Computed values

- PdFePt5 (Cm, No. 8): SevenNet-0 (machine-learned potential) (remark: doubtful: the cell and its end members may not have kept one structure) enthalpy of mixing ΔH_mix from the C2/m end members PdPt6 and PdFe6 -22.78 meV/atom
- PdFe4Pt2 (Cm, No. 8): SCAN+rVV10 (remark: doubtful: it includes the strain energy of another functional's geometry) enthalpy of mixing ΔH_mix from the C2/m end members PdPt6 and PdFe6 -235.9 meV/atom